DFT results

Crystal, Symmetry, Theory, Remark, Energy of formation [eV per atom], experiment
NbPt₂Si₃, "Pmc2₁, orthorhombic", DFT (r2SCAN), doubtful: it includes the strain energy of another functional's geometry, -0.65, -
Zr2Ag, I4/mmm, DFT-PBEsol, -, -0.13, -
Cs₂SeBr₆ (cesium hexabromoselenate(IV)), "Fm3̄m, cubic", DFT (r2SCAN), -, -1.22, -
Mo₂CrN₃, "P6̄m2, hexagonal", DFT (r2SCAN), -, -0.43, -
SnZnS2, Pm, rev-vdW-DF2, -, -0.57, -
AgGaS₂ (AGS), "R3m, rhombohedral", MACE-MPA-0 (machine-learned potential), -, -0.35, "AgGaS2 (I-42d): formation enthalpy -302.8 kJ/mol (298 K, EMF)"
Ge₂BiGa₃Se₈, "C222, orthorhombic", PET-OMAD-S (machine-learned potential), -, -0.25, -
Na₂Ni₃P₂Cl₂, "C2/c, monoclinic", PET-OMat-S (machine-learned potential), -, -0.58, -